Calculations on Mg_In-S_P in InP (charge state 0) with r2SCAN (remark: such values missed their lab check, which had only other elements; one k-point can split like atoms by about 0.3 eV) yield an average change in phosphorus 2p binding energy from its perfect-crystal value for 3 atoms 3.2 Å from the defect center (initial-state approximation) of -0.45 eV, an average change in indium 3d binding energy from its perfect-crystal value for 3 atoms 3.3 Å from the defect center (initial-state approximation) of 0.42 eV, an average change in indium 3d binding energy from its perfect-crystal value for 6 atoms 4.4 Å from the defect center (initial-state approximation) of -0.08 eV and an average change in phosphorus 2p binding energy from its perfect-crystal value for 2 atoms 5.2 Å from the defect center (initial-state approximation) of 0.11 eV.